Calculated properties

fluorine-terminated bixbyite-type In2O3(111) with a F surface density of 3.4 nm⁻², top In atom (originally bonded to 3 O and 3 F) carrying 1 py (py = pyridine), periodic surface cell, 1.78 nm² in area by r²SCAN+rVV10 (remark: a state may be metastable) -> atoms-in-molecules (AIM) Bader charge of In 1.99 e, net Bader charge of all ligands 0.15 e, outward relaxation of the In atom 0.30 Å, shortest In–surface bond length 2.14 Å, residual coordination number of the In atom to the surface 6
bare Si(100)-p(2×2) buckled-dimer surface, etch step (*Si)2(*SiBr)SiBr → the surface without it + SiBr2(g) (SiBr2 leaving, with its neighbour's Br; once the site has reacted with 1 Br2), periodic surface cell, 1.18 nm² in area by rev-vdW-DF2//r²SCAN+rVV10 (remark: r2SCAN+rVV10 missed its lab check on barriers; a higher saddle may lie on the way; for the first to leave a perfect terrace; it's only for a move to another site; the saddle covers only part of the step; the saddle may be that of another motion) -> activation energy 2.83 eV, reverse barrier height referenced to the adsorbed products 0.37 eV, effective barrier including desorption, defined as the largest rise from any state to a later state 4.82 eV
NaPd3Si2 (space group Imm2), r²SCAN meta-GGA geometry, axes labelled b, a, c from longest to shortest by LAK + Boltzmann transport with a constant mean free path (remark: not checked against measurements) -> transverse Lorentz-force magnetoresistance Δρ/ρ (mean over three axes, B × MFP = 100 T nm) 1.8 %, transverse Lorentz-force magnetoresistance Δρ/ρ (mean over three axes, B × MFP = 1000 T nm) 58 %, orbital Δρ/ρ (B ∥ I, three-axis average, Bℓ = 100 T nm) 0.62 %, orbital Δρ/ρ (B ∥ I, three-axis average, Bℓ = 1000 T nm) 12 %
gas-phase reaction Mo(Me-amd)3 + NH3 → Mo(NH2)(Me-amd)2 + HMe-amd, Me-amd: N,N'-dimethylacetamidinato by ωB97M(2)//PBE0-D3(BJ) (remark: not checked against measurements; a ground state's spin is unsure) -> reaction enthalpy change, ΔH_rxn (298 K) 107.1 kJ/mol
Ag (metallic silver) (space group Fm-3m), Ga substituting for Ag at the unstable stacking fault for 1/6[11-2] slip on (111) by PBEsol on r²SCAN geometries (remark: not checked against measurements) -> E_seg at the site nearest the fault plane, negative for binding -0.034 eV
BN (boron nitride) (space group F-43m), sheared along [-1-12] on (111), cell otherwise free to relax by r2SCAN meta-GGA -> true stress in shear at 1.4% strain 5.13 GPa, true stress in shear at 3.5% strain 13.1 GPa, true stress in shear at 7% strain 27.0 GPa, true stress in shear at 10.5% strain 41.4 GPa, true stress in shear at 14% strain 56.0 GPa, true stress in shear at 17.5% strain 70.1 GPa
O-deficient t-HfO2 (P42/nmc) with 1.56% of O sites vacant and uncompensated, epitaxially constrained to the polar phase's 0% biaxially strained (111) plane, in its own most stable orientation, Hf32O63 cell by DFT (PBEsol) (remark: the same calculation in r2SCAN+rVV10 missed its lab check) -> total energy relative to the ferroelectric orthorhombic (Pca2_1) film 73.4 meV per formula unit
β-trisilicon tetranitride, Si_i, overall spin moment 0 μB when the defect charge is 0, 1 μB when it is -1 by DD-r²SCAN (remark: the spin is unsure; a lower electronic state was found; one vibration describes it poorly; such barriers missed their lab check, and real ones can be far lower) -> Marcus electron-capture barrier, q = 0 0.14 eV, Marcus barrier height for hole trapping at the defect with charge -1 1.67 eV
LuRh3B2 (space group P6/mmm) by r²SCAN+SOC + Boltzmann transport (remark: the same calculation in r2SCAN missed its lab check; the mean free path is too short for Boltzmann transport to be reliable) -> ρ_a(295 K), phonon-limited 90.4 μΩ cm, phonon-limited electrical resistivity along c at 295 K 15.8 μΩ cm, ρ_ph,avg at 295 K (average over directions) 35.1 μΩ cm
Al(C2H5)(acetylacetonate) adsorbed on Al/Co-terminated CoAl(110), acac: acetylacetonate by rev-vdW-DF2 (remark: the program warned about an electronic state) -> net atoms-in-molecules (AIM) charge of the adsorbate -0.76 e, work function shift on adsorption at 1 adsorbate per 1.6 nm² -0.44 eV, ω_max of the adsorbate (harmonic) 3025 cm-1
wurtzite gallium mononitride (space group P63mc), (H_i + Al_Ga) complex, charge -1, Cs symmetry, local vibrational mode: the 5th highest of 6, in a phonon gap by r2SCAN meta-GGA (remark: its lab check passed, but had no case like this) -> vibrational frequency in the harmonic approximation 394 cm-1
bare Mo(110), reaction Mo(CO)6 → Mo(CO)5* + CO* at a full inhibitor layer of methanesulfonic acid (bound by MeSO3H → CH3SO3* + ½ H2; 5.9 per nm²), less one molecule per cell,, 1.54 nm² cell, gas at 10 Pa by transition-state theory on optB88-vdW//r²SCAN+rVV10 (remark: not checked against measurements; an unconfirmed saddle; the reference layer relaxed to a lower form; with estimated vibrations) -> log10 of the rate constant from the adsorbed state in s⁻¹ at 250 °C 0.5
substitutional Mo at the S site in a freestanding 2H-MoS2 monolayer under a tensile biaxial strain of 4% by rev-vdW-DF2 (remark: such values missed their lab check) -> transition level ε(0/+) measured from the VBM -0.30 eV, transition level ε(0/+) measured down from the CBM 1.20 eV, vacuum-referenced (+1/0) charge transition level -6.24 eV, transition level ε(−/0) measured from the VBM 0.98 eV, transition level ε(−/0) measured down from the CBM -0.08 eV, vacuum-referenced (0/-1) charge transition level -4.96 eV
the gas-phase reaction CH2CHCHCCCH2 → CH2CHCCCCH2 + H by r²SCAN-D4//PBE0-D3(BJ) -> molar enthalpy of reaction at 298 K 343.9 kJ/mol
low-density non-crystalline InGaZnO4 (mass density 5.53 g/cm³), Ga atom (bonded to 4 O at 1.79 to 1.87 Å), quenched sample no. 3, free of defects by LAK on r²SCAN geometries (remark: such values missed their lab check; a learned potential made the glass) -> ⁷¹Ga quadrupole coupling C_Q (eQV_zz/h) -16.9 MHz
amorphous HfO2 with 6.7 OH/nm², reaction Hf(NO3)4 → Hf(NO3)3* + NO3*, 1.19 nm² of surface per supercell by optB88-vdW//r²SCAN+rVV10 (remark: not checked against measurements; one patch of a glass that a learned potential made) -> reaction energy with the products still adsorbed, referenced to the separated reactants -2.62 eV
amorphous In-Zn oxide (In:Zn = 1:1), Zn atom (bonded to 4 O; 3.75 Å from the defect) at an O vacancy (charge 0; the missing O was bonded to 1 In and 3 Zn; nearest metals In at 1.7 Å, Zn at 1.7 Å, Zn at 1.7 Å, Zn at 2.6 Å and Zn at 3.3 Å) by r2SCAN meta-GGA (remark: such values missed their lab check; a learned potential made the glass) -> ⁶⁷Zn NMR quadrupolar coupling parameter C_Q -18.8 MHz, η_Q 0.64
overlayer of (CH3)3CN on Si-terminated Mo3Si(110), slab area 2.03 × 10⁻¹⁴ cm² per cell by optB88-vdW//rev-vdW-DF2 (remark: not checked against measurements) -> coverage-dependent average formation energy per adsorbate, θ = 0.5 nm⁻², relative to CH4, NH3 and H2 in the gas phase 1.70 eV, coverage-dependent average formation energy per adsorbate, θ = 1.0 nm⁻², relative to CH4, NH3 and H2 in the gas phase 1.67 eV, coverage-dependent average formation energy per adsorbate, θ = 1.5 nm⁻², relative to CH4, NH3 and H2 in the gas phase 1.66 eV, coverage-dependent average formation energy per adsorbate, θ = 2.0 nm⁻², relative to CH4, NH3 and H2 in the gas phase 1.68 eV, coverage-dependent average formation energy per adsorbate, θ = 2.5 nm⁻², relative to CH4, NH3 and H2 in the gas phase 1.78 eV, coverage-dependent average formation energy per adsorbate, θ = 3.0 nm⁻², relative to CH4, NH3 and H2 in the gas phase 1.86 eV
B4 zinc monoxide, (V_O + V_O) complex, most stable geometry for each charge state by r2SCAN meta-GGA (remark: not checked against measurements) -> defect relaxation volume in charge state +2 at E_F = E_VBM 4.9 Å^3, Ω_rel for q = +2 with E_F at the conduction-band minimum 8.2 Å^3, ∂E^f/∂ε_biax, (001) plane, tensile ε > 0, q = +2, E_F = VBM -93 meV/%, dE_f/dε for uniaxial stress ∥ [100] (ε > 0 in tension, q = +2, E_F = E_VBM, min. over orientations) -41 meV/%, max ∂E_form/∂ε for [100] uniaxial stress, tension positive, maximum taken over orientations, charge state q = +2, ε_F = VBM -3 meV/%
Rh (space group Fm-3m), Sc on Rh's site by r2SCAN meta-GGA (remark: the same calculation in PBEsol missed its lab check) -> one third of the trace of the isotropic elastic dipole tensor, Tr(P)/3 (positive if the defect expands the lattice) 7.4 eV
pair of neutral Fe and Cs atoms in vacuum, lowest-energy state found, zero impact parameter, as a function of c.m. collision energy by scalar-relativistic LDA (remark: not checked against measurements) -> minimum approach distance at an energy of 1 eV 1.905 Å, minimum approach distance at an energy of 3 eV 1.769 Å, minimum approach distance at an energy of 10 eV 1.570 Å, minimum approach distance at an energy of 30 eV 1.351 Å, minimum approach distance at an energy of 100 eV 1.087 Å, minimum approach distance at an energy of 300 eV 0.861 Å
interstitial O in amorphous Ga-Zn-O with an Ga/Zn atomic ratio of 1/5, site that forms a peroxide in charge state 0, with one O bonded to Ga at 1.94 Å and Zn at 2.05 and 2.23 Å and the other to Zn at 1.97 and 2.14 Å, E_F at the CBM, referenced to ½O2 by DD-PBE0 (remark: a learned potential made the glass; not checked against measurements, and a related check on crystals missed; a single hole may be bound too weakly; one site in one model; a lower form of another sort isn't counted) -> energy required to form the defect in charge state -1 -0.35 eV
isolated Ru atom dissolved in sp²-bonded a-BN, electron chemical potential at midgap by PBEsol on r²SCAN geometries (remark: not checked against measurements; the glass is a bond-switching model; this method may prefer other sites) -> equilibrium charge state 0.00 e
a single Ti adatom on Ta(110) by transition-state theory on r²SCAN+rVV10 (remark: this method missed its lab check on barriers; functionals disagree on its spin) -> surface-diffusion hop rate per path, lowest-barrier direction, 25 °C 1.4e+09 s⁻¹, surface-diffusion hop rate per path, lowest-barrier direction, 100 °C 5.9e+09 s⁻¹, surface-diffusion hop rate per path, lowest-barrier direction, 250 °C 3.1e+10 s⁻¹, surface-diffusion hop rate per path, lowest-barrier direction, 400 °C 7.9e+10 s⁻¹